First-principles data

- a-Al$_2$O$_3$ with an OH site density of 7.2 sites/nm², acetone adsorbed, 1.11 nm² cell: transition-state theory on ωB97M-V//r2SCAN+rVV10 (remark: not checked against measurements; includes a surface proton's move; one patch of a glass that a learned potential made; the slab has a lower form) Arrhenius activation energy of molecular desorption (250 °C) 1.02 eV, log10 of the rate constant of molecular desorption in s⁻¹ (150 °C) 5.7, log10 of the rate constant of molecular desorption in s⁻¹ (250 °C) 8.1, log10 of the rate constant of molecular desorption in s⁻¹ (350 °C) 9.7, log10 of the rate constant of molecular desorption in s⁻¹ (450 °C) 10.8
- a-SiO$_2$ with an OH site density of 4.1 sites/nm², bis(cyclopentadienyl)ruthenium adsorbed on a full inhibitor layer of acetic acid (bound by AcOH + OH* → C2H3O2* + H2O; 3.4 per nm²), less one molecule per cell,, 1.45 nm² cell: transition-state theory on ωB97M-V//r2SCAN+rVV10 (remark: not checked against measurements; one patch of a glass that a learned potential made; the slab has a lower form; with estimated vibrations) Arrhenius activation energy of molecular desorption (250 °C) 0.58 eV, log10 of the rate constant of molecular desorption in s⁻¹ (150 °C) 9.3, log10 of the rate constant of molecular desorption in s⁻¹ (250 °C) 10.7, log10 of the rate constant of molecular desorption in s⁻¹ (350 °C) 11.6
- bare W(110), bis(ethylcyclopentadienyl)ruthenium adsorbed on a full inhibitor layer of bis(dimethylamino)dimethylsilane (bound by SiMe2(NMe2)2 → SiC4H12N* + C2H6N*; 1.3 per nm²), 1.48 nm² cell: transition-state theory on r2SCAN+rVV10 (remark: not checked against measurements; with estimated vibrations) Arrhenius activation energy of molecular desorption (250 °C) 0.65 eV, log10 of the prefactor of molecular desorption in s⁻¹ (250 °C) 18.2, log10 of the rate constant of molecular desorption in s⁻¹ (150 °C) 10.4, log10 of the rate constant of molecular desorption in s⁻¹ (250 °C) 12.0, log10 of the rate constant of molecular desorption in s⁻¹ (350 °C) 13.0
- hydroxylated m-ZrO$_2$($\bar{1}$11), bridging OH coverage 4.5 nm⁻², MoO2Cl2 adsorbed on a full inhibitor layer of bis(dimethylamino)dimethylsilane (bound by SiMe2(NMe2)2 + H* → SiC4H12N* + C2H7N; 2.3 per nm²), less one molecule per cell,, 1.33 nm² cell: transition-state theory on rev-vdW-DF2//r2SCAN+rVV10 (remark: not checked against measurements; with estimated vibrations) Arrhenius activation energy of molecular desorption (400 °C) 2.28 eV, log10 of the rate constant of molecular desorption in s⁻¹ (250 °C) -3.3, log10 of the rate constant of molecular desorption in s⁻¹ (400 °C) 1.6, log10 of the rate constant of molecular desorption in s⁻¹ (550 °C) 4.7
- β-Si3N4(0001) with 6.0 OH and 6.0 NH per nm², (cyclopentadienyl)trimethoxohafnium adsorbed, 1.50 nm² cell: transition-state theory on HSE06-D3(BJ)//r2SCAN+rVV10 (remark: not checked against measurements; the slab has a lower form) Arrhenius activation energy of molecular desorption (250 °C) 1.14 eV, log10 of the rate constant of molecular desorption in s⁻¹ (150 °C) 8.2, log10 of the rate constant of molecular desorption in s⁻¹ (250 °C) 10.8, log10 of the rate constant of molecular desorption in s⁻¹ (350 °C) 12.5
- a-HfO$_2$ with an OH site density of 6.7 sites/nm², HfI4 adsorbed on a full inhibitor layer of trimethoxy(propyl)silane (bound by Si(nPr)(OMe)3 + H* → SiC5H13O2* + CH4O; 2.5 per nm²), less one molecule per cell,, 1.19 nm² cell: transition-state theory on rev-vdW-DF2//r2SCAN+rVV10 (remark: not checked against measurements; one patch of a glass that a learned potential made; with estimated vibrations) Arrhenius activation energy of molecular desorption (250 °C) 1.18 eV, log10 of the rate constant of molecular desorption in s⁻¹ (150 °C) 4.8, log10 of the rate constant of molecular desorption in s⁻¹ (250 °C) 7.5, log10 of the rate constant of molecular desorption in s⁻¹ (350 °C) 9.3
- bare Mo(110), MoO2Cl2 adsorbed on a full inhibitor layer of trimethylamine (bound by NMe3 → C3H8N* + ½ H2; 3.3 per nm²), 1.54 nm² cell: transition-state theory on optB88-vdW//r2SCAN+rVV10 (remark: not checked against measurements; with estimated vibrations) Arrhenius activation energy of molecular desorption (400 °C) 4.24 eV, log10 of the rate constant of molecular desorption in s⁻¹ (250 °C) -22.7, log10 of the rate constant of molecular desorption in s⁻¹ (400 °C) -13.5, log10 of the rate constant of molecular desorption in s⁻¹ (550 °C) -7.8
- TiN(111) ending in a complete oxygen layer at the would-be nitrogen sites, with every third O atom bonded to H, tricarbonyl(trimethylenemethane)ruthenium adsorbed on a full inhibitor layer of trimethoxy(propyl)silane (bound by Si(nPr)(OMe)3 + H* → SiC5H13O2* + CH4O; 1.8 per nm²), less one molecule per cell,, 1.62 nm² cell: transition-state theory on optB88-vdW//r2SCAN+rVV10 (remark: not checked against measurements; with estimated vibrations) Arrhenius activation energy of molecular desorption (250 °C) 0.88 eV, log10 of the rate constant of molecular desorption in s⁻¹ (150 °C) 7.1, log10 of the rate constant of molecular desorption in s⁻¹ (250 °C) 9.1, log10 of the rate constant of molecular desorption in s⁻¹ (350 °C) 10.4
- amorphous MoO3 with 4.1 OH per nm² (a model of molybdenum's native oxide), tetrakis(dimethylamido)hafnium adsorbed on a full inhibitor layer of acetic acid (bound by AcOH + OH* → C2H3O2* + H2O; 4.1 per nm²), 1.46 nm² cell: transition-state theory on r2SCAN+rVV10 (remark: not checked against measurements; a structure isn't fully relaxed; includes a rearrangement of the surface; one patch of a glass that a learned potential made; the reference layer relaxed to a lower form; with estimated vibrations) Arrhenius activation energy of molecular desorption (250 °C) 1.54 eV, log10 of the prefactor of molecular desorption in s⁻¹ (250 °C) 20.0, log10 of the rate constant of molecular desorption in s⁻¹ (150 °C) 1.6, log10 of the rate constant of molecular desorption in s⁻¹ (250 °C) 5.1, log10 of the rate constant of molecular desorption in s⁻¹ (350 °C) 7.5
- bare Ru(0001), tetrakis(dimethylamido)hafnium adsorbed on a full inhibitor layer of thiophene (bound by thiophene → C4H4S*; 2.5 per nm²), 1.57 nm² cell: transition-state theory on optB88-vdW//r2SCAN+rVV10 (remark: not checked against measurements; with estimated vibrations) Arrhenius activation energy of molecular desorption (250 °C) 1.17 eV, log10 of the rate constant of molecular desorption in s⁻¹ (150 °C) 9.6, log10 of the rate constant of molecular desorption in s⁻¹ (250 °C) 12.3
- bare Si(100) in the p(2×2) buckled-dimer reconstruction, SiCl4 adsorbed, 1.18 nm² cell: transition-state theory on r2SCAN+rVV10 Arrhenius activation energy of molecular desorption (250 °C) 0.30 eV, log10 of the prefactor of molecular desorption in s⁻¹ (250 °C) 15.6, log10 of the rate constant of molecular desorption in s⁻¹ (150 °C) 11.9, log10 of the rate constant of molecular desorption in s⁻¹ (250 °C) 12.6, log10 of the rate constant of molecular desorption in s⁻¹ (350 °C) 13.1
- a-TiO$_2$ with an OH site density of 4.1 sites/nm², bis(acetylacetonato)dioxomolybdenum adsorbed, 1.46 nm² cell: transition-state theory on r2SCAN+rVV10 (remark: not checked against measurements; a lower, reacted state exists; one patch of a glass that a learned potential made) Arrhenius activation energy of molecular desorption (250 °C) 1.68 eV, log10 of the prefactor of molecular desorption in s⁻¹ (250 °C) 20.6, log10 of the rate constant of molecular desorption in s⁻¹ (150 °C) 0.5, log10 of the rate constant of molecular desorption in s⁻¹ (250 °C) 4.3, log10 of the rate constant of molecular desorption in s⁻¹ (350 °C) 6.9, log10 of the rate constant of molecular desorption in s⁻¹ (450 °C) 8.8